Calculated properties

HISS+SOC predicts that Pt3Cd (space group Pm-3m) has a density of states within about 0.2 eV of the Fermi energy of 0.656 states/eV per atom.